formula, symmetry, case, theory, remark, result
pyrite-type IrO2, -, "substitutional Si on the O site, 1 in 32", DFT-HSE06, -, density of states within about 0.4 eV of the Fermi level 0.453 states/eV per atom
WNbTe4, -, sheet, DFT-r2SCAN, -, density of states within about 0.4 eV of the Fermi level 0.514 states/eV per atom
In4Ir2Y3, P-6, "neutral Y vacancy, 27-atom cell", DFT-PBEsol, -, density of states within about 0.4 eV of the Fermi level 0.622 states/eV per atom
W2Nb3Ta3C4, P3m1, "neutral C vacancy (next to 6 Ta), 48-atom cell", DFT-HSE06, -, density of states within about 0.4 eV of the Fermi level 0.318 states/eV per atom
Pt3Ti2S5Se5, P1, "substitutional Bi on the Ti site (next to 3 S and 3 Se), 1 in 4", rVV10, -, density of states within about 0.4 eV of the Fermi level 0.248 states/eV per atom
Sc5AsTe5, C2/m, "neutral Sc vacancy (site 3 of 3), 33-atom cell", DFT-r2SCAN, -, density of states within about 0.4 eV of the Fermi level 0.316 states/eV per atom
InZnRhSr, R3m, -, DFT-PBEsol, "doubtful: the average over energy may be far from the value at the Fermi level itself, and can even change the other way", density of states within about 0.4 eV of the Fermi level 0.559 states/eV per atom
SnCuAg2S4, I-4, "neutral Sn-on-Ag antisite (site 1 of 2), 32-atom cell", DFT-HSE06, -, density of states within about 0.4 eV of the Fermi level 0.289 states/eV per atom
ZrS, P4/nmm, "substitutional W on the Zr site, 12.5% W", vdW-DF3-opt1, -, density of states within about 0.4 eV of the Fermi level 0.460 states/eV per atom
GaZn2PtSc4, R-3m, "substitutional Lu on the Sc site (8-fold site), 1 in 16", HISS, -, density of states within about 0.4 eV of the Fermi level 0.353 states/eV per atom
AsO, P-1, -, r2SCAN+D3(BJ), -, density of states within about 0.4 eV of the Fermi level 0.069 states/eV per atom; shear modulus (Hill average) 24.37 GPa; Young's modulus (Hill average) 59.96 GPa; Poisson's ratio (Hill average) 0.230
VTa4N5, P-6m2, "neutral O interstitial, 40-atom cell", DFT-r2SCAN, -, density of states within about 0.4 eV of the Fermi level 0.102 states/eV per atom
MoAs, P3m1, "substitutional Bi on the As site, 1 in 18", optPBE-vdW, -, density of states within about 0.4 eV of the Fermi level 0.502 states/eV per atom
B6N3P2As, P3m1, "neutral N vacancy (site 3 of 3), 48-atom cell", DFT (LDA), -, density of states within about 0.4 eV of the Fermi level 0.081 states/eV per atom
AlGa4Au3Ca2, C222, "substitutional Ge on the Ga site (site 2 of 3), 1 in 12", r2SCAN+SOC, -, density of states within about 0.4 eV of the Fermi level 0.375 states/eV per atom
Sn5AgSr2, I4mm, "substitutional Ga on the Sn site (8-fold site), 1 in 20", rev-vdW-DF2, -, density of states within about 0.4 eV of the Fermi level 0.409 states/eV per atom
Sn6NiPd3, P21/c, "neutral Sn self-interstitial, 40-atom cell", r2SCAN+rVV10, -, density of states within about 0.4 eV of the Fermi level 0.376 states/eV per atom
ZnSc2Mg, P4/mmm, "neutral Sc-on-Zn antisite, 32-atom cell", DFT (LDA), -, density of states within about 0.4 eV of the Fermi level 1.117 states/eV per atom
RhCdF6, R-3, "neutral O interstitial, 32-atom cell", DFT-PBEsol, -, density of states within about 0.4 eV of the Fermi level 0.539 states/eV per atom; spin polarisation near the Fermi level -55.75 %; net spin moment of the cell 4 μB; largest spin moment on one atom 0.586 μB
CuAuBa2As2, P-6m2, -, HISS, -, density of states within about 0.4 eV of the Fermi level 0.045 states/eV per atom
YIn7, Fm-3m, "Ga substituting for In (next to 12 In), 1 in 28", DFT-PBEsol, -, density of states within about 0.4 eV of the Fermi level 0.470 states/eV per atom
Sn6InCu3Au2, R-3, "neutral Cu vacancy (next to 1 Au, 1 In and 6 Sn), 24-atom cell", DFT-HSE06, -, density of states within about 0.4 eV of the Fermi level 0.343 states/eV per atom
CuZr5Sb3, P63/mcm, "substitutional Li on the Cu site, 1 in 4", DFT-PBEsol, -, density of states within about 0.4 eV of the Fermi level 0.617 states/eV per atom
Ni4HfP2, P42/mnm, -, vdW-DF3-opt1, -, density of states within about 0.4 eV of the Fermi level 0.675 states/eV per atom
PtCu4Ca2Ge3, C222, "substitutional Si on the Ge site (4-fold site), 1 in 9", DFT-PBEsol, -, density of states within about 0.4 eV of the Fermi level 0.402 states/eV per atom
Al, I4/mmm, "Au on a lattice site, 1 in 36", r2SCAN+SOC, -, density of states within about 0.4 eV of the Fermi level 0.351 states/eV per atom
Al16Rh7Ti6, Fm-3m, "substitutional Au on the Rh site (site 1 of 2), 1 in 7", r2SCAN+rVV10, -, density of states within about 0.4 eV of the Fermi level 0.396 states/eV per atom
Y8SiSe3S4, R-3m, -, DFT-r2SCAN, -, density of states within about 0.4 eV of the Fermi level 0.359 states/eV per atom
Sn2Ru, I4/mcm, "substitutional Ge on the Sn site, 25% Ge", SCAN, -, density of states within about 0.4 eV of the Fermi level 0.595 states/eV per atom
L12 Cu3Au, Pm-3m, "substitutional Lu on the Au site, 1 in 8", DFT-r2SCAN, -, density of states within about 0.4 eV of the Fermi level 0.297 states/eV per atom
RhLaP, I41md, "substitutional Cl on the P site, 1 in 10", DFT-PBEsol, -, density of states within about 0.4 eV of the Fermi level 0.549 states/eV per atom
MnAl6, Cmcm, "Mo substituting for Mn, 1 in 4", DFT-HSE06, -, density of states within about 0.4 eV of the Fermi level 0.223 states/eV per atom